DFT results

Task: estimate the PBEsol on HSE06 bands + spin-orbit coupling result for AlBAs2 (P-4m2) (-0.8% uniaxial strain along [001]) (remark: doubtful).
Answer: 300 K mobility of holes in the loading direction 814.6 cm2/V·s